{"compound": "nitrided SiO₂ on the (112̄0) face of 4H-SiC", "system": "Si atom (bonded to 1 N at 1.78 Å and 3 C at 1.86 to 1.91 Å; 4.7 Å from the defect's centre; 2.2 Å into the 4H-SiC from the interface) at interstitial H (charge -1; 6.8 Å into the 4H-SiC from the interface) in a stack", "method": "DFT-HSE06", "remark": "one small model of the interface", "q_IAO(Si) in the ground state [e]": 1.16}
{"compound": "amorphous ZrO₂ on an amorphous SiO₂ substrate", "system": "Si atom (bonded to 3 O at 1.66 to 1.70 Å and 1 Zr at 2.88 Å; 1.4 Å from the defect's centre; 0.9 Å into the amorphous SiO2 from the interface) at an O vacancy (charge 0; 0.3 Å into the amorphous ZrO2 from the interface) in a stack", "method": "DFT-HSE06", "remark": "one small model of the interface", "q_IAO(Si) in the ground state [e]": 1.02}
{"compound": "SiO2 on Si(111) (model 2)", "system": "Si atom (bonded to 3 O at 1.62 to 1.63 Å; 0.0 Å from the defect's centre; 1.2 Å into the amorphous SiO2 from the interface) at a Si dangling bond (backed by three O) (charge 0; spin moment 1 μB; 1.2 Å into the amorphous SiO2 from the interface) in a stack", "method": "DFT-HSE06", "remark": "one small model of the interface", "q_IAO(Si) in the ground state [e]": 1.38}